DFT results

We ran LAK on CaC2-type C₂Sr and found that its theoretical band gap E_g is 2.13 eV.
Experimentally, ClNa (Fm-3m) has a band gap of 8.61 eV (ClNa structure). When rock-salt ClNa is calculated with r2SCAN meta-GGA, the theoretical band gap E_g is 5.99 eV.